HSE06 gives monoclinic Pb4AtI7 [Cm] (remark: doubtful: it includes the strain energy of another functional's geometry) a mixing energy relative to PbAt2 and PbI2 in the P63mc structure of 0.256 meV atom⁻¹.